Simulation summary

cubic TaNb<sub>6</sub>Al (Pm-3) was studied in r²SCAN, where its volume-normalised absorption cross-section of a small spherical particle in water over 400–700 nm equals 12 μm²/μm³ and its volume-normalised absorption cross-section of a small spherical particle in water over 700–1350 nm equals 3.2 μm²/μm³.
Within r2SCAN+rVV10, K2AsP2 (Fmmm) is found to have an electron density-of-states effective mass of 2.5 mₑ, an effective density of states for electrons at T = 300 K of 1e+20 cm^-3, an energy separation to the next conduction band of 0.09 eV, an effective mass (holes) of 0.71 mₑ, a valence band DOS mass of 0.79 mₑ and an effective valence band density of states (300 K) of 1.8e+19 cm^-3.